AsSeI (No. 62) by HSE → calculated bandgap 1.60 eV
Pt2Bi3 (P63/mmc) by r2SCAN+rVV10 → heat of formation -0.20 eV atom⁻¹
Tl₃HgBr₅ (No. 123) by r2SCAN+rVV10 (remark: without LO-TO splitting) → highest Γ-point phonon frequency 204 cm⁻¹
Li2Cr2O7 (C2/m) by r²SCAN → volume 12.6 Å3/atom
indium oxyiodide (No. 59) by HSE06+D3 → net spin moment 0.00 μB per atom
LuPaO₄ (No. 123) by HSE → calculated bandgap 3.95 eV
InAlO₃ (No. 160) by optB86b-vdW → heat of formation -2.44 eV atom⁻¹
BaSiB2O6 (R-3), temperature: 300 by Boltzmann equation in PET-MAD, on a structure that the potential relaxed and DFT didn't → Tr(κ_L)/3 at 300 K (BTE, ML interatomic potential) 5.06 W m⁻¹ K⁻¹, lattice thermal conductivity along the most conductive direction at 300 K from the Boltzmann transport equation with a machine-learned potential 6.45 W m⁻¹ K⁻¹, lowest principal lattice thermal conductivity (LTC) at 300 K from a phonon BTE calculation with a machine learning potential (MLP) 2.30 W m⁻¹ K⁻¹, max/min LTC anisotropy at 300 K (MLIP-BTE) 2.80, isotropic average of κ_l at 300 K in the absence of isotopic disorder (MLFF-based Boltzmann transport calculation) 5.12 W m⁻¹ K⁻¹, average fractional linewidth Γ/ω at T = 300 K from the phonon BTE with an ML potential 2.2 %